Computed values

(001) tetragonal Au2Y surface (space group #139), 13.4 Å film by vdW-DF3-opt2 => WF 4.93 eV